formula  symmetry  system  functional  remark  result
MoNb<sub>5</sub>N<sub>6</sub>  P-62m, #189  -  r2SCAN  -  electrical resistivity at 300 K 17 μΩ·cm
Ba<sub>2</sub>Zn<sub>4</sub>Bi<sub>3</sub>P  C222, #21  biaxially strained by +3% in the (001) plane  r2SCAN  without LO-TO splitting  highest phonon wavenumber at q = 0 (without LO–TO splitting) 179 cm⁻¹